adsorbate-free Ir(111), band of the symmetric C-H stretch of CH3 bonded to C (the higher in wavenumber of 2 such; one mode per cell) at the reacting site before the step ZnEt* → Zn* + Et* (earlier: ZnEt2 dissociates at its bond to Et), 1.0 nm² cell; rev-vdW-DF2 (remark: not checked against measurements); infrared intensity (per cell, field normal to the surface): 3.6 km/mol